| compound | symmetry | theory | volume [Å³/atom] |
|---|---|---|---|
| Sr₃Sc₂Li₂O₅Se₂ | #139 | PBEsol | 16.1 |